First-principles data

r²SCAN+rVV10 predicts that the ligand transfer F* + B(CH3)3 → CH3* + BF(CH3)2, which hands CH3 to a top Zr atom (originally bonded to 5 F and 3 O) on fluorinated monoclinic ZrO2(-111), with 18.0 F per nm² (1.33 nm² cell) (remark: the starting site has a lower form; the surface is metastable, as it has a lower form) has an atomic charge of the reacting Zr atom at the transition state from Bader analysis of 2.68 e, an atomic charge of the reacting F atom at the transition state from Bader analysis of -0.82 e, an atomic charge of the reacting B atom at the transition state from Bader analysis of 2.12 e and an atomic charge of the reacting C atom at the transition state from Bader analysis of -0.47 e.